| Compound | Case | Method | Remark | Result |
|---|---|---|---|---|
| intermediate of the gas-phase reaction Hf(N(CH3)2)3Cp + cyclo[NHSiH2NHSiH2] → Hf(NHSiH2NHSiH2N(CH3)2)(N(CH3)2)2Cp | singlet, with both the old and the new bonds, off the path; second reactant: a molecular model of a silazane ring of two Si; surface modeled: silicon nitride | r²SCAN-D4//ωB97X-D3(BJ) | not checked against measurements; a structure keeps a stray imaginary mode | enthalpy at 298 K relative to the separated reactants -50.4 kJ/mol |
| clean 4H-SiC(11-20) surface | surface Si atom (bonded to 3 C, and to N of the adsorbate; level with the adsorbate-free surface's top heavy atom) beside intact adsorbed pyridine, coverage 0.93 per nm² | r²SCAN+rVV10 | - | shortest bond length Si-C 1.82 Å; longest bond length Si-C 1.93 Å; bond length Si-N (to the adsorbate) 1.76 Å |